At the r²SCAN on HSE06 geometries level, a N–Al defect pair (N(O)–Al(Hf)) in o-hafnia (space group Pca21) (charge +3, spin 1/2, on the O site with 3 Hf at a mean 2.10 Å, about C1 symmetry, nucleus: N with 2 O at 1.32 to 1.35 Å and 1 Al at 1.95 Å, part of the defect and with the most spin) (remark: the electron may be partly the host's own) shows a quadrupole coupling eQVzz/h of ¹⁴N of 4.87 MHz and a net spin on the atom (in its Voronoi cell) of 0.566 electrons. At the optB88-vdW//rev-vdW-DF2 level, the reaction Ir(PF3)* → Ir* + PF3* on Si-terminated IrSi(011) (axes b < a < c) precovered with 16.5 Si per nm² (1.57 nm² cell) (remark: the same calculation in rev-vdW-DF2 missed its lab check on clean surfaces' barriers; the surface itself rearranges; only an estimate, as no saddle converged) shows a reverse activation barrier from the separately adsorbed products of 0.58 eV.